Computed values

Calculations on tetragonal PdCd (space group P4/mmm, no. 123) with r²SCAN yield a Debye temperature from elastic constants of 257.6 K.
Experimentally, ZnO (wurtzite, P63mc) at ambient pressure has a Debye temperature of 416 K (calorimetric, low-temperature limit). Calculations on zinc oxide (P = 6 GPa) with GGA-PBEsol yield a Debye temperature from elastic constants of 360.1 K.
Experiment gives NbB2 (P6/mmm) a Debye temperature of 617 K (calorimetric, low-temperature heat capacity). With GGA-PBEsol, we obtain for AlB2-type niobium diboride a Debye temperature from elastic constants of 880.7 K.
Calculations on trigonal ScInAlN$_3$ (space group P3m1, no. 156) with GGA-PBE yield a Debye temperature from elastic constants of 667.2 K.
With GGA-PBEsol, we obtain for hexagonal ZrWC$_2$ (space group P-6m2, no. 187) a Debye temperature from elastic constants of 559.6 K.
Calculations on WMo2Pt (space group P4/mmm) with r²SCAN yield a Debye temperature from elastic constants of 378.4 K.
Calculations on tetragonal In$_2$AlP$_3$ (space group I-4m2, no. 119) with GGA-PBEsol yield a Debye temperature from elastic constants of 342.6 K.
Calculations on tetragonal ScGaAl$_2$N$_4$ (space group I-4, no. 82) with GGA-PBEsol yield a Debye temperature from elastic constants of 647.3 K.
Calculations on tetragonal CsLiF$_2$ (space group P4/mmm, no. 123) with GGA-PBEsol yield a Debye temperature from elastic constants of 240.1 K.
With GGA-PBEsol, we obtain for rhombohedral YInN$_2$ (space group R-3m, no. 166) a Debye temperature from elastic constants of 517.6 K.
Calculations on tetragonal In$_2$GaP$_2$As (space group I-4m2, no. 119) with GGA-PBEsol yield a Debye temperature from elastic constants of 301.5 K.
Calculations on cubic CoAgAl$_2$ (space group Fm-3m, no. 225) with GGA-PBEsol yield a Debye temperature from elastic constants of 368.3 K.
Calculations on trigonal HfMoSi (space group P3m1, no. 156) with GGA-PBEsol yield a Debye temperature from elastic constants of 278.5 K.
With GGA-PBEsol, we obtain for orthorhombic distrontium silicide (space group Pnma, no. 62) a Debye temperature from elastic constants of 238.3 K.
Calculations on K2AuP (space group Cmcm) with GGA-PBEsol yield a Debye temperature from elastic constants of 174.0 K.
Calculations on tetragonal B$_2$NAs (space group P-4m2, no. 115) (biaxial ε$_∥$ = -1%, (001) plane) with GGA-PBEsol yield a Debye temperature from elastic constants of 939.1 K.